| compound | symmetry | case | observed | functional | theoretical widest gap near the Fermi level [eV] | theoretical gap between filled and empty levels [eV] |
|---|---|---|---|---|---|---|
| delafossite YCuO2 | R-3m | - | YCuO2 (phase not stated): optical gap = 3.5 eV | PBEsol | 2.610 | 2.610 |
| CdZn2STe2 | Cm | neutral S vacancy, 36-atom cell | - | LDA | 1.050 | 1.050 |
| ZrSiC2 | P3m1 | - | - | RPBE | 0.917 | 0.917 |
| WS2 | - | neutral S vacancy in a sheet, 36-atom cell | - | HSE06@PBE | 1.871 | 1.871 |
| monoclinic ordered GeS$_{0.5}$Te$_{0.5}$ | Cm | - | - | HSE06 | 1.077 | 1.077 |
| kotoite-type Mg$_3$B$_2$O$_6$ | - | - | - | PBE0@PBE | 7.999 | 7.999 |
| rhombohedral ordered KCl$_{0.6}$Br$_{0.4}$ | R$\bar{3}$m | Sr$_{\mathrm{K}}$ defect (site 3 of 3), 20% Sr | - | revTPSS | 3.924 | 0.000 |
| Pb3Ti2SnO9 | Pm | neutral O vacancy (site 5 of 9), 30-atom cell | - | PBEsol | 1.001 | 0.681 |
| TaNbO5 | Pm | under +2.4% of biaxial strain in the (001) plane (on the ordered crystal's own axes) | - | HSE06@PBE | 3.362 | 3.362 |
| cubic TiSnO$_4$ | F$\bar{4}$3m | - | - | PBEsol | 3.889 | 3.889 |
| GeSb$_2$S$_2$Te$_2$ | - | Sn$_{\mathrm{Sb}}$ defect (site 1 of 2) in a sheet, 25% Sn | - | LDA (VWN) | 0.339 | 0.000 |
| monoclinic yttrium niobate (YNbO$_4$) | P2/c | neutral V$_{\mathrm{O}}$ defect (3-fold site), 24-atom cell | undoped YNbO4 (C2/c): optical gap = 4.4 eV (luminescence excitation spectrum) | HSE06@PBE | 3.643 | 1.687 |
| hexagonal ordered Ge$_{1.5}$Si$_{1.5}$N$_4$ | P$\bar{6}$ | neutral Ge$_{\mathrm{i}}$ defect, 28-atom cell | - | PBEsol | 2.652 | 0.157 |
| tetragonal TlSbO$_2$ | P4mm | under -2.25% of biaxial strain in the (001) plane (on the ordered crystal's own axes) | - | HSE06@PBE | 1.722 | 1.722 |
| rhombohedral AlGaMgO$_4$ | R3m | - | - | RPBE+D3 | 3.104 | 3.104 |
| SSeTeZn3 | P3m1, no. 156 | - | - | HSE06@PBE | 1.277 | 1.277 |